Simulation summary

When the reaction C6H4N3* + H2 → benzotriazole + H* at a full inhibitor layer of benzotriazole (bound by benzotriazole → C6H4N3* + ½ H2; 4.7 per nm²) on bare Cu(111) (1.48 nm² cell) is calculated with RPBE//r²SCAN+rVV10 (remark: r2SCAN+rVV10 missed its lab check on layers' densities and losses), the apparent activation energy relative to the separated reactants is 0.67 eV, the maximum activation energy from any minimum along the reaction path is 0.13 eV and the reaction energy from the separated reactants to the adsorbed products is -0.37 eV. We ran ωB97X-D3(BJ) on the product complex of the gas-phase ligand exchange Ni(tmeda)Cl2 + AlH3 → NiH(tmeda)Cl + AlH2Cl (triplet; tmeda: tetramethylethylenediamine) and found that its Al-Cl internuclear distance for the bond formed in going from reactants to products is 2.13 Å and its Mayer bond order of the Al–Cl bond formed in the reaction is 1.04. When the transition state of the gas-phase reaction Al(CH3CH(CH3)O)(CH3)2 + SiH3NHSiH3 → Al(CH3CH(CH3)O)(N(SiH3)2)(CH3) + CH4 (singlet path; second reactant: a molecular model of an imide bridge; surface modeled: silicon nitride) is calculated with ωB97X-D3(BJ), the imaginary frequency magnitude is 1482 1/cm, the r_Al–H (extra reactant–reactant bond) is 1.77 Å, the Mayer bond order for the additional inter-reactant Al-H bond is 0.19 and the overall charge on the first reactant's atoms by Hirshfeld (stockholder) partitioning is 0.03 e. When the electron-impact fragmentation of MnOBr gas into the cation MnBr⁺ and the atomic anion O⁻ is calculated with B2GP-PLYP-D3(BJ)//ωB97X-D3(BJ) (remark: not checked against measurements), the reaction threshold energy from thermochemistry at 0 K is 10.13 eV. We ran HSE06 on r²SCAN+rVV10 geometries on a freestanding (001)-oriented HfO2 thin film 6 cation layers thick, cut from the ferroelectric orthorhombic Pca2_1 phase (polar axis c, with 2 H2O taken up on each face per 26 Å² cell, faces named by its polarization as cut) (remark: not checked against measurements; the film left that phase as it relaxed, and what it became depends on the search; sensitive to the arrangement of H) and found that its vacuum level of the positively polarized surface relative to the negatively polarized surface is 0.01 eV. When the RP-type layered perovskite Sr4Ti3O10 ((001) film at +1% biaxial strain, space group Fmm2) is calculated with DFT-PBEsol (remark: not checked against measurements; its symmetry isn't settled), the strain energy referenced to the fully relaxed, stress-free cell is 35.8 meV per formula unit and the ⟨σ∥⟩ (tension positive) is 2.5 GPa. When substitutional tungsten on the copper site in Al2Cu in I4/mcm is calculated with RPBE on r²SCAN geometries (remark: not checked against measurements), the dissolution energy of W with elemental bulk W and Cu as reference states is 1.62 eV. We ran DD-r²SCAN + one-dimensional multiphonon theory with HSE06 coupling on substitutional aluminum on the silicon site in sinoite (Si2N2O) (net spin 2 μB at charge +1 and 1 μB at charge 0) (remark: from an extrapolated curve; near or past the s-wave limit, so it only shows fast capture; such values missed their lab check badly, and real capture can be far faster) and found that its direct NMP hole capture cross section, 300 K, charge state 0 is 6.2e-14 cm². We ran DFT-r2SCAN on Ru interstitial in a-Si2N2O (mean over cells' lowest sites) (remark: not checked against measurements; a learned potential made the glass; the guest binds to a flaw of the glass in some cells; inside a band) and found that its ε(+3/+2) − Ev is -1.03 eV. When the cell's unreacted Si-H bonds (3, held in place) around the step Si-H* + SiMe3(NMe2) → Si-SiMe3* + HNMe2 on hydrogen-covered (100) face of Si0.5Ge0.5 (2×1 phase, one H bound to each dimer atom) (1.2 nm² cell) is calculated with PBEsol Born charges (remark: not checked against measurements; one random arrangement of the alloy; the product may have lower forms; rough, from few k-points), the total infrared stretching intensity after the reaction step, polarised perpendicular to the surface is 30 km/mol. When the reaction Rh(C2H4)2(acac)(g) + 9/2 CH3CH(CH3)OH(g) → Rh(s) + Hacac(g) + 9/2 CH3C(CH3)O(g) + 4 CH4(g) (Hacac: acetylacetone (enol), acac: acetylacetonate) is calculated with RPBE//rev-vdW-DF2 (remark: this method missed its lab check, putting depositions too far uphill), the ΔE_rxn (electronic) is -2.51 eV, the free energy of reaction, ΔGr, at 200 °C and a partial pressure of 1 bar for each gas is -6.14 eV, the free energy of reaction, ΔGr, at 300 °C and a partial pressure of 1 bar for each gas is -6.78 eV and the free energy of reaction, ΔGr, at 400 °C and a partial pressure of 1 bar for each gas is -7.43 eV. We ran optB88-vdW//rev-vdW-DF2 on an adlayer of atomic Pt on Si-terminated PtSi(011) (axes b < a < c) (1.58 nm² cell) (remark: not checked against measurements; the surface itself rearranges; lies above a mixture of thinner and denser layers in rev-vdW-DF2; may be far too high, as forms that rebuild the surface were set aside) and found that its average formation energy per adsorbate with respect to solid Pt, 7.6 adsorbates/nm² is 0.03 eV and its average formation energy per adsorbate with respect to solid Pt, 10.1 adsorbates/nm² is -0.07 eV.